Simulation summary

Au3Sc in P63/mmc, No. 194 by DFT-r2SCAN -> density of electronic states g(E) within roughly 0.4 eV on either side of the Fermi level 0.475 states/eV per atom
ReMoS2TeSe in Pm, No. 6, 1 + 1 superlattice by PBE+D3(BJ) -> density of electronic states g(E) within roughly 0.4 eV on either side of the Fermi level 0.423 states/eV per atom
Sn2SiGe in P2/m, No. 10, 1 + 1 superlattice by SCAN -> density of electronic states g(E) within roughly 0.4 eV on either side of the Fermi level 0.174 states/eV per atom
CaFeO2 in P4/mmm by DFT-PBE -> density of electronic states g(E) within roughly 0.4 eV on either side of the Fermi level 0.437 states/eV per atom, electron spin polarization in an energy window around E_F -56.56 %, maximum spin magnetic moment on a single atom 2.567 μB
cubic perovskite BaGeO3 by r2SCAN+D3(BJ) (remark: doubtful) -> density of electronic states g(E) within roughly 0.4 eV on either side of the Fermi level 0.025 states/eV per atom
MnSTe in P2/m, No. 10 by DFT (LDA) -> density of electronic states g(E) within roughly 0.4 eV on either side of the Fermi level 0.575 states/eV per atom, electron spin polarization in an energy window around E_F -25.95 %, maximum spin magnetic moment on a single atom 2.649 μB
Bi8AuPd in C222, No. 21 by DFT-r2SCAN -> density of electronic states g(E) within roughly 0.4 eV on either side of the Fermi level 0.520 states/eV per atom
Mo3Nb in P4/mmm, No. 123 by DFT-PBE -> density of electronic states g(E) within roughly 0.4 eV on either side of the Fermi level 0.564 states/eV per atom
Pt2GeSi in Pmn21, No. 31 by DFT-PBEsol -> density of electronic states g(E) within roughly 0.4 eV on either side of the Fermi level 0.268 states/eV per atom
W2Ti2CN in Imm2, No. 44 by DFT-PBE -> density of electronic states g(E) within roughly 0.4 eV on either side of the Fermi level 0.711 states/eV per atom
NiCoSi2Ge2 in R3m, No. 160, 2 + 2 superlattice by DFT-r2SCAN (remark: doubtful: the average over energy may be far from the value at the Fermi level itself, and can even change the other way) -> density of electronic states g(E) within roughly 0.4 eV on either side of the Fermi level 0.229 states/eV per atom
TiNbGe2 in Pmmm, No. 47 by DFT-PBEsol -> density of electronic states g(E) within roughly 0.4 eV on either side of the Fermi level 0.580 states/eV per atom
A15 Nb3In by PBE+SOC (remark: doubtful: the average over energy may be far from the value at the Fermi level itself, and can even change the other way) -> density of electronic states g(E) within roughly 0.4 eV on either side of the Fermi level 1.310 states/eV per atom
WTiO4 in Cmmm, No. 65, 1 + 1 superlattice by DFT-r2SCAN -> density of electronic states g(E) within roughly 0.4 eV on either side of the Fermi level 0.550 states/eV per atom
Nb6InMg in P-4m2, No. 115, 2 + 2 superlattice by DFT-PBEsol (remark: doubtful: the average over energy may be far from the value at the Fermi level itself, and can even change the other way) -> density of electronic states g(E) within roughly 0.4 eV on either side of the Fermi level 1.291 states/eV per atom
CoPt2Ni in Pmmm by DFT-r2SCAN -> density of electronic states g(E) within roughly 0.4 eV on either side of the Fermi level 0.939 states/eV per atom, electron spin polarization in an energy window around E_F -61.23 %, maximum spin magnetic moment on a single atom 2.163 μB
SnIn5Cu2 in P4mm, No. 99 by DFT-r2SCAN -> density of electronic states g(E) within roughly 0.4 eV on either side of the Fermi level 0.357 states/eV per atom
WMoGe2Si2 in Amm2, No. 38, 1 + 1 superlattice by DFT-PBEsol -> density of electronic states g(E) within roughly 0.4 eV on either side of the Fermi level 0.178 states/eV per atom
SnVSe2S2 in Pm, No. 6, 1 + 1 superlattice by PBE+D3(BJ) -> density of electronic states g(E) within roughly 0.4 eV on either side of the Fermi level 0.517 states/eV per atom, electron spin polarization in an energy window around E_F 41.13 %, maximum spin magnetic moment on a single atom 0.862 μB
PdPtTe2Se2 in Pm, No. 6 by optB88-vdW -> density of electronic states g(E) within roughly 0.4 eV on either side of the Fermi level 0.418 states/eV per atom
MoCr in Cmmm, No. 65, 1 + 1 superlattice by DFT-r2SCAN -> density of electronic states g(E) within roughly 0.4 eV on either side of the Fermi level 0.725 states/eV per atom, Drude plasma energy ħω_p averaged over directions 7.439 eV, product of resistivity and electron mean free path, averaged over directions 6.152 10⁻¹⁶ Ω m²
NiCoSi4 in P4/nmm, No. 129, 2 + 2 superlattice by DFT-PBEsol -> density of electronic states g(E) within roughly 0.4 eV on either side of the Fermi level 0.200 states/eV per atom
Sn4CuAgCo2 in P2/m, No. 10 by r2SCAN+rVV10 -> density of electronic states g(E) within roughly 0.4 eV on either side of the Fermi level 0.581 states/eV per atom
AlCuCoAs in Pmn21, No. 31 by DFT-PBEsol -> density of electronic states g(E) within roughly 0.4 eV on either side of the Fermi level 0.456 states/eV per atom